Calculated properties

compound & space group & system & functional & remark & result \\
\hline
NiAuSn8 & C222 & +1% biaxial strain in the (001) plane & PBE & - & density of states within about 0.2 eV of the Fermi level 0.456 states/eV per atom; mean in-plane stress, positive in tension 0.912 GPa \\
TiNb$_{2}$N$_{3}$ & I4/mmm, tetragonal & same cell size and shape as HfNb$_{2}$N$_{3}$ & rev-vdW-DF2 & - & density of states within about 0.2 eV of the Fermi level 0.554 states/eV per atom \\
Fe2SeTe & P-6m2 & - & PBE & - & density of states within about 0.2 eV of the Fermi level 0.971 states/eV per atom; spin polarisation near the Fermi level -22.19 %; largest spin moment on one atom 1.653 μB \\
orthorhombic ZnSiN2 & Pna21 & - & r2SCAN & - & volume 10 Å³ per atom \\
HfNbTi$_{2}$O$_{8}$ & Pmmm, orthorhombic & +1% biaxial strain parallel to (001) & PBEsol & - & volume 11 Å³ per atom \\
Y$_{6}$ScInN$_{8}$ & C2/m, monoclinic & +0.75% uniaxial strain parallel to [001] & PBE & - & volume 14 Å³ per atom \\
Ta$_{2}$WSi$_{6}$ & C222, orthorhombic & - & MACE-MPA-0 (machine-learned potential) & without LO-TO splitting & highest zone-center phonon frequency 412 cm⁻¹ \\
NbSe$_{2}$ (niobium diselenide) & - & two-dimensional structure & MACE-MPA-0 (machine-learned potential) & - & mean in-plane Young's modulus of the sheet 71.39 N/m \\